DFT results

[r²SCAN] Nd(S2O7)(HSO4) (space group P21/c): ΔE(VB1–VB2) = 0.00 eV
[r2SCAN+rVV10] formic acid (CH2O2): ΔE(VB1–VB2) = 0.00 eV
[r²SCAN] LiScTeS4 (space group Imma): ΔE(VB1–VB2) = 0.30 eV
[r²SCAN] ScNb3S6 (space group P6322): ΔE(VB1–VB2) = 0.34 eV
[r2SCAN+rVV10] Rb2AuCl (space group Cmcm): ΔE(VB1–VB2) = 2.07 eV
[r²SCAN] lithium platinate (space group C2/m): ΔE(VB1–VB2) = 0.01 eV
[r²SCAN] barium diuranate (space group I41/amd): ΔE(VB1–VB2) = 0.00 eV
[r2SCAN+rVV10] C12H16AgClN4O6 (space group P-421c): ΔE(VB1–VB2) = 0.00 eV